Computed values

Formula	Symmetry	Functional	Result	experiment
Zr₄IrGa	I422	DFT (r2SCAN)	volume 20.1 Å3/atom	-
BaSrSi4	C2221	DFT (r2SCAN)	fraction of incident sunlight absorbed by an opaque specimen 50 %; T_lum (film thickness 10 nm) 16 %; spectral width of the hyperbolic regime 0.00 eV; absorptive part ε_2 of the interband dielectric function averaged from 800 to 2500 nm 8.4	-
HfTiO₄	Cmmm	DFT (r2SCAN)	volume 11.5 Å3/atom	-
Cu5Sn2S7	Cc	hybrid DFT (HSE06)	calculated band gap E_g 0.00 eV	Cu5Sn2S7 (phase not stated): optical gap = 1.45 eV (film)
Y2NiRhO6	C2/m	r2SCAN+U	O 2p orbital occupancy per atom 5.0; occupied O 2p band centre relative to the VBM -3.42 eV	-
C18H12Dy2O14	P-1	r2SCAN+rVV10 shifted to the HSE06 gap	refractive index n (λ → ∞) 1.73; high-frequency dielectric constant 2.99; 589 nm refractive index 1.77; long-wavelength refractive-index anisotropy 0.199; 589 nm birefringence 0.232; reciprocal dispersive power 25	-
SrTeS3	P21/m	r2SCAN + SOC	energy separation of the spin-split valence bands 0.00 meV; valence-band spin-splitting coefficient α 0.00 eV Å; CB spin splitting 0.00 meV; SOC-induced spin-splitting parameter α (conduction band) 0.00 eV Å	-
MgIn2CrF6	I4/mmm	r2SCAN+U	D_calc 4.89 g/cm3	-
KPbAsCl6	P312	r2SCAN+rVV10	average Bader charge of K 0.87 e; average Bader charge of Pb 1.34 e; average Bader charge of As 1.38 e; average Bader charge of Cl -0.60 e	-
La₂Zn₄GaGe₃	P-4m2	DFT (r2SCAN)	La 5d projected DOS at the Fermi level (states/eV per La atom) 0.30; La 4f projected DOS at the Fermi level (states/eV per La atom) 0.081; Zn 3d projected DOS at the Fermi level (states/eV per Zn atom) 0.006; Ga 4s projected DOS at the Fermi level (states/eV per Ga atom) 0.039; Ga 4p projected DOS at the Fermi level (states/eV per Ga atom) 0.24; Ge 4s projected DOS at the Fermi level (states/eV per Ge atom) 0.030	-
ScCo₃Si₇	R-3c	DFT (r2SCAN)	incompressibility 174 GPa	-
Sc₂SbP	P6₃/mmc	DFT (r2SCAN)	ε″ (interband, 3 eV) 16; ε″ (interband, 5 eV) 7.7	-
Na₅Zr₂F₁₃	C2/m	DFT (r2SCAN)	effective electron mass in the c direction 2.5 m_0; electron effective mass along the b axis 7.7 m_0	-
Li₂PbPuBr₈	P-1	r2SCAN+rVV10 shifted to the HSE06 gap	n (λ = 589 nm, E at 8° to c) 1.94; n(589 nm) at 22° from the a axis 2.00; real part of the refractive index at 589 nm with the electric field 35° off the b axis 2.16	-
Cs₅PS₄Cl₂	Amm2	hybrid DFT (HSE06)	calculated band gap E_g 3.83 eV	-
MnSn₂F₆	P-3m1	hybrid DFT (HSE06)	largest sphere-integrated Mn moment magnitude 4.29 μB	-